Computed values

Crystal	Space group	Method	V/N [Å³ per atom]
Ga1 In3 N4	P-43m, cubic	PBEsol	14.4
Al2 C1 Fe6	P4/mmm, tetragonal	PBEsol	10.8